Crystal  Case  Theory  Shortest C-Ru bond length between adsorbate and surface [Å]
aniline adsorbed on bare Ru(10-10)  coverage 1.09 per nm², intact  vdW-DF2  2.31